[PET-OMAD-S+D3(BJ) (machine-learned potential)] ordered Ga0.2Al0.8Sb (I-4m2, no. 119): elastic constant C44 = 38.92 GPa, Poisson's ratio (Hill average) = 0.276, Vickers hardness (empirical estimate) = 4.430 GPa, longitudinal speed of sound in a polycrystal = 4.517 km/s, transverse speed of sound in a polycrystal = 2.511 km/s, elastic Debye temperature = 274.0 K
[PET-OMat-S (machine-learned potential)] ordered Ta2W0.5Mo0.5 (P4/mmm, no. 123): elastic constant C44 = 43.36 GPa, Poisson's ratio (Hill average) = 0.381, longitudinal speed of sound in a polycrystal = 4.203 km/s, transverse speed of sound in a polycrystal = 1.841 km/s, elastic Debye temperature = 238.8 K
[DFT-LDA] intermetallic HgY (Pm-3m, no. 221): elastic constant C44 = 39.39 GPa, Poisson's ratio (Hill average) = 0.354, longitudinal speed of sound in a polycrystal = 3.394 km/s, transverse speed of sound in a polycrystal = 1.615 km/s, elastic Debye temperature = 188.0 K
[SevenNet-l3i5 (machine-learned potential)] ordered ZnS0.25Se0.25Te0.5 (P3m1, no. 156): elastic constant C44 = 17.13 GPa, Poisson's ratio (Hill average) = 0.336, longitudinal speed of sound in a polycrystal = 3.831 km/s, transverse speed of sound in a polycrystal = 1.905 km/s, elastic Debye temperature = 215.4 K